Calculated properties

## AuPd (space group R-3m, no. 166), (11-20) facet, thickness t = 7.1 Å
PBEsol results
mean distance to the nearest neighbour: 2.726 Å
distance between the film's outermost nuclei: 5.572 Å
shortest distance between two atoms: 2.679 Å